Simulation summary

formula & symmetry & case & functional & remark & result \\
\hline
BaGeOsO6 & P312 & - & MACE-MPA-0 (machine-learned potential) & - & shear modulus (Hill average) 32.99 GPa; Young's modulus (Hill average) 87.61 GPa; elastic constant C11 170.5 GPa; elastic constant C12 80.52 GPa; elastic constant C13 49.70 GPa; elastic constant C33 101.9 GPa \\
BaMnAlIn2 & P4/mmm & - & optB88-vdW & - & density of states within about 0.4 eV of the Fermi level 0.532 states/eV per atom \\
hexagonal KCdCO3F & P-6c2 & substitutional Rb on the K site, substituted fraction x = 1/6 & DFT-r2SCAN & - & lattice constant a 5.139 Å; lattice constant c 8.933 Å; mean distance from the doped site to its 9 nearest neighbours 2.930 Å; change in volume per atom 0.924 % \\
tetragonal Au2CdO4 (gold cadmium oxide) & I41/a & - & DFT-r2SCAN & - & hole mass (harmonic mean over directions) 2.126 m_e \\
Ti2CdC MAX phase & - & - & DFT-r2SCAN & - & density of states within about 0.4 eV of the Fermi level 0.594 states/eV per atom \\
hexagonal RbLiCrO4 (rubidium lithium chromium oxide) & P63 & substitutional Hg on the Li site, substituted fraction x = 1/6 & vdW-DF2 & - & net spin moment of the cell 1 μB; largest spin moment on one atom 0.281 μB \\
monoclinic Sc3MoN4 (scandium molybdenum nitride) & P2/c & neutral missing Sc atom (site 2 of 3), cell size N_atoms = 32 & r2SCAN+SOC & - & density of states within about 0.4 eV of the Fermi level 0.207 states/eV per atom \\
calcite-type TiBO3 & R-3c & substitutional Zr on the Ti site, substituted fraction x = 1/8 & OFR2 & doubtful: it includes the strain energy of another functional's geometry & substitution energy -0.3 eV \\
CsRbPdS2 & Imm2 & neutral Pd vacancy, 35-atom cell & DD-r2SCANH & - & computed gap between filled and empty levels 1.883 eV; net spin moment of the cell 2 μB; largest spin moment on one atom 0.344 μB \\
monoclinic HfTi3VN5 (hafnium titanium vanadium nitride) & Cm & - & r2SCAN+D3(BJ) & - & density of states within about 0.4 eV of the Fermi level 0.396 states/eV per atom \\
Lu2ZrO5 & Cmcm & (001) surface, 5.4 Å film & DFT-r2SCAN & - & surface energy 1.6 J/m2 \\
trigonal IrRhPd intermetallic & P-3m1 & (10-10)-oriented surface, thickness t = 9.4 Å & DFT-HSE06 & doubtful: it includes the strain energy of another functional's geometry & surface energy 2.3 J/m2 \\
InCo3N & Pm-3m & - & DFT-HSE06 & - & net magnetic moment 0.6 μB/atom \\
trigonal TiVN (titanium vanadium nitride) & P3m1 & (11-20)-oriented surface, thickness t = 4.3 Å & DFT-PBEsol & - & mean distance to the nearest neighbour 1.926 Å; distance between the film's outermost nuclei 2.867 Å; shortest distance between two atoms 1.871 Å \\
LaAuAgGe2 & I-4m2 & - & DFT-r2SCAN & - & formation energy -0.6 eV/atom \\
SbNbSe4 & C2/m & sheet, 1 layer & DFT-PBEsol & doubtful: the cells may differ in a second way, such as a distortion that only some of them made, so their differences needn't come from the stated change & density of states within about 0.2 eV of the Fermi level 0.210 states/eV per atom \\
tetragonal BaCaMgAu2 intermetallic & I-4m2 & neutral missing Au atom, 25-atom supercell, elemental reference states & DFT (LDA) & doubtful: it includes the strain energy of another functional's geometry & formation energy 1.8 eV \\
BaZnGe & - & (11-20) film, about 9 Å thick & r2SCAN-L & - & ionization energy 3.0 eV \\
rhombohedral ScGaMgO4 (scandium gallium magnesium oxide) & R3m & substitutional Ag on the Mg site, substituted fraction x = 1/4 & BLYP & doubtful: it includes the strain energy of another functional's geometry & substitution energy 6.8 eV \\
orthorhombic In4NPAs2 & Pmm2 & - & PET-OMAD-S (machine-learned potential) & - & shear modulus (Hill average) 30.02 GPa; Young's modulus (Hill average) 78.37 GPa; Poisson's ratio (Hill average) 0.305; Vickers hardness (empirical estimate) 4.533 GPa; longitudinal speed of sound in a polycrystal 4.337 km/s; transverse speed of sound in a polycrystal 2.296 km/s \\
tetragonal Ba2AgO4 (barium silver oxide) & I4/mmm & (001)-oriented surface, thickness t = 6.4 Å & optB86b-vdW & - & work function 3.7 eV \\
monoclinic Sr4Ca3Au2 intermetallic & C2/m & (010)-oriented surface, thickness t = 4.1 Å & DFT-r2SCAN & - & work function 2.5 eV \\
monoclinic ordered ZnSe0.2Te0.8 & Cm & - & GW (G0W0@r2SCAN) & - & computed widest gap near the Fermi level 2.197 eV; computed gap between filled and empty levels 2.197 eV \\
tetragonal Rh4Ni3Ge (rhodium nickel germanide) & I4/mmm & (100)-oriented surface, thickness t = 9.5 Å & vdW-DF-C09 & - & work function 5.0 eV \\
tetragonal NbCrNi14 intermetallic & P4/mmm & neutral antisite Nb on the Ni sublattice (site 5 of 5), 32-atom supercell, elemental reference states & DFT-PBEsol & - & formation energy -0.3 eV \\
tetragonal Fe7Co intermetallic & I4/mmm & (100)-oriented surface, thickness t = 7.9 Å & DFT-r2SCAN & - & surface energy 2.6 J/m2 \\
cubic MnNiSn intermetallic & F-43m & (110)-oriented surface, thickness t = 8.2 Å & PBEsol+DMFT & - & largest lasting moment of a d shell in the paramagnet 3.881 μB; largest instantaneous moment of a d shell 3.968 μB \\
cubic LiPd2 intermetallic & Fd-3m & neutral antisite Pd on the Li sublattice, Li-rich environment, 24 atoms per supercell & BEEF-vdW & doubtful & formation energy 1.6 eV \\
Fe2TlSe2 & I4/mmm & (100) surface, 5.4 Å film & DFT-r2SCAN & - & surface energy 0.5 J/m2 \\
SrCa3Cu4 & P3m1 & Sc substituting for Ca (site 3 of 3), 1 in 12 & DFT-r2SCAN & - & density of states within about 0.4 eV of the Fermi level 0.611 states/eV per atom \\
Rh2Pd & P-3m1 & (0001) surface, 19.8 Å film & DFT-PBEsol & - & work function 5.4 eV \\
MgY3Pd2CuAl2 & Amm2 & (110) surface, 5.7 Å film & HSEsol & - & computed band gap 0.0 eV \\